3R-CCl2Lu2 by r2SCAN+D3(BJ) (remark: doubtful) => hole mass (harmonic mean over directions) 0.980 m_e
MnTiF6 (P-1), -3% biaxial strain in the (010) plane, other dimensions held by HSE12s (remark: doubtful) => hole mass (harmonic mean over directions) 1.970 m_e
rhombohedral CuGaS6Ti2 (#146) by r2SCAN meta-GGA (remark: doubtful) => hole mass (harmonic mean over directions) 0.780 m_e
monoclinic NOSb (#9) by DFT (PBEsol) => hole mass (harmonic mean over directions) 2.475 m_e, shear modulus (Hill average) 9.16 GPa, Young's modulus (Hill average) 23.71 GPa, Poisson's ratio (Hill average) 0.294, longitudinal speed of sound in a polycrystal 2.741 km/s
orthorhombic selenious anhydride (#19) by rev-vdW-DF2 => hole mass (harmonic mean over directions) 4.107 m_e
monoclinic In2Se5 (#9), uniaxially strained by -3% along [100] by DFT-LDA => hole mass (harmonic mean over directions) 1.017 m_e
trigonal Cd2PbSeTe2 (#156) by r2SCAN meta-GGA => hole mass (harmonic mean over directions) 0.487 m_e
trigonal Cd4Mg4S7Se (#156) by DFT (PBEsol) => hole mass (harmonic mean over directions) 0.565 m_e